DFT results

We ran SevenNet-l3i5 (machine-learned potential) on ordered Mg$_{0.75}$Zn$_{0.25}$O (No. 74) and found that its total energy with respect to the P4/mmm-ordered phase is -1.121 meV per atom.
When ordered Sc$_{0.5}$Ga$_{0.5}$N (No. 227) is calculated with DFT (PBE) (remark: doubtful: it includes the strain energy of another functional's geometry), the total energy with respect to the P4/mmm-ordered phase is -41.89 meV per atom.
We ran PET-MAD-S 1.6 (machine-learned potential) on ordered Mg$_{0.5}$Hg$_{0.5}$Te (No. 166) and found that its total energy with respect to the P4/mmm-ordered phase is 42.66 meV per atom.
We ran LAK on ordered Ga$_{0.25}$Sc$_{0.75}$N (No. 74) (remark: doubtful: it includes the strain energy of another functional's geometry) and found that its total energy with respect to the P4/mmm-ordered phase is -0.785 meV per atom.
When Pb2SSe (Fd-3m) is calculated with DFT (PBE) (remark: doubtful: it includes the strain energy of another functional's geometry), the total energy with respect to the P4/mmm-ordered phase is -8.851 meV per atom.
When TeSe (No. 74) is calculated with DFT-LDA (remark: doubtful: it includes the strain energy of another functional's geometry), the total energy with respect to the P4/mmm-ordered phase is 12.20 meV per atom.
When AlIn (Imma) is calculated with PET-OMAD-S (machine-learned potential), the total energy with respect to the P4/mmm-ordered phase is 5.243 meV per atom.
We ran optB86b-vdW on ZrNbN$_{2}$ (No. 74) (remark: doubtful: it includes the strain energy of another functional's geometry) and found that its total energy with respect to the P4/mmm-ordered phase is -11.71 meV per atom.
When Rb4HCl3 (I4/mmm) is calculated with HSE06 hybrid DFT (remark: doubtful: it includes the strain energy of another functional's geometry), the total energy with respect to the P4/mmm-ordered phase is 0.113 meV per atom.
When Nb2CN (Fd-3m) is calculated with SevenNet-0 (machine-learned potential), the total energy with respect to the P4/mmm-ordered phase is -9.365 meV per atom.
We ran r2SCAN meta-GGA on SnPbS2 (R-3m) (remark: doubtful: it includes the strain energy of another functional's geometry) and found that its total energy with respect to the P4/mmm-ordered phase is -0.067 meV per atom.
When ScAlN2 (Imma) is calculated with DFT (PBE) (remark: doubtful: it includes the strain energy of another functional's geometry), the total energy with respect to the P4/mmm-ordered phase is -52.78 meV per atom.
When CoNi$_{3}$Si$_{8}$ (No. 74) is calculated with r2SCAN meta-GGA, the total energy with respect to the P4/mmm-ordered phase is -2.816 meV per atom.
When ZrTi3N4 (I4/mmm) is calculated with DFT-LDA (remark: doubtful: it includes the strain energy of another functional's geometry), the total energy with respect to the P4/mmm-ordered phase is 5.504 meV per atom.
We ran DFT (PBEsol) on Sn3PbSeS3 (Pm-3m) and found that its total energy with respect to the P4/mmm-ordered phase is -7.104 meV per atom.
We ran DFT-LDA on NiIr (No. 166) (remark: doubtful: it includes the strain energy of another functional's geometry) and found that its total energy with respect to the P4/mmm-ordered phase is -9.637 meV per atom.